First-principles data

With r2SCAN meta-GGA, we obtain for ZnBeS2 (space group R3m, rhombohedral) a crystallographic density Dx of 3.39 g/cm3, an energy above the lowest-energy combination of other phases of 51 meV per atom and a cohesive energy of the solid of 3.85 eV/atom. With r2SCAN meta-GGA, we obtain for Er2UCo2 (space group C2/c) a mean atomic volume of 20.2 Å3/atom. With r2SCAN+DMFT at 600 K with a fixed double counting, we obtain for VCo (space group Pm-3m, cubic) (double counting: fixed, kelvin: 600) a relative DMFT spectral weight of the magnetic ions at the poorer gap edge (taken as 0 for no gap or a gap set by a wide band) of 0.00 %. Calculations on In17RuSe27 (space group P1, triclinic) with r2SCAN+rVV10 yield a mean atomic volume of 26.1 Å3/atom. Calculations on LaPdSb2 (space group P4/nmm, tetragonal) with r2SCAN+rVV10 yield a heat of formation of -0.99 eV/atom. With r2SCAN meta-GGA, we obtain for the (100) face of zinc-blende Ge0.5Si0.5 (remark: may be polar) an E_surf of 1.33 J m⁻². With r2SCAN meta-GGA, we obtain for interstitial hydrogen in ScCu4Zn8 (space group I4/mmm, tetragonal) a binding energy for single-H insertion of -0.41 eV, a change in cell volume induced by one extra hydrogen atom of 2.8 Å3 and a change in the cell's net magnetic moment due to a single hydrogen interstitial of 0.00 Bohr magnetons. With r2SCAN meta-GGA, we obtain for interstitial silicon in ScZr3O (space group Pm-3m, cubic) a binding energy for single-Si insertion of -0.72 eV, a change in cell volume induced by one extra silicon atom of 21.0 Å3 and a change in the cell's net magnetic moment due to a single silicon interstitial of 0.00 Bohr magnetons. With r2SCAN meta-GGA, we obtain for the (100) face of BaSrHfSnO6 (space group F-43m, cubic) an E_surf of 1.24 J m⁻². With r2SCAN meta-GGA, we obtain for the (31-2) face of Mn6AlGe (space group C2/m, monoclinic) a work function Φ of 4.48 eV. With the study of a defect in DD-RSH-CAM (with r2SCAN+rVV10's lattice and size correction), we obtain for manganese at the hafnium position in trigonal HfMo2O8 (space group P-31c, trigonal) a donor ionisation energy EC − ED calculated with DD-RSH-CAM of 4.49 eV and a defect acceptor ionization energy EA − EV from DD-RSH-CAM of 2.36 eV. With r2SCAN meta-GGA, we obtain for Ag24FeSb7O32 (space group P1) (remark: the magnetic order is undecided) a site magnetic moment (max.) of 2.34 Bohr magnetons, a μ_0M_s of 0.04 T and an energetic preference for ferromagnetism over the lowest-lying alternative ordering of 0.0 meV per magnetic atom. With the study of a defect (r2SCAN, against HSE06's band edges), we obtain for interstitial As in Sr6Si2O (space group P21/c) an E_form (mid-gap Fermi level, growth conditions favoring the defect) of 0.64 eV and an energy to form the interstitial from its elemental reservoir at a mid-gap Fermi level of -2.82 eV. Calculations on HP3-SiS2 with r2SCAN meta-GGA yield a hole polaron level depth (ε_pol − E_VBM) of 0.57 eV and a self-trapped hole (STH) binding energy of 0.04 eV. Calculations on Zr6C5O (space group C2/m, monoclinic) with r2SCAN meta-GGA yield a heat of formation of -1.38 eV/atom. Calculations on A-type Pr2O3 with HSE06 with spin-orbit coupling where it matters, over all directions (remark: without spin-orbit coupling) yield an effective mass of electrons of 0.82 m₀.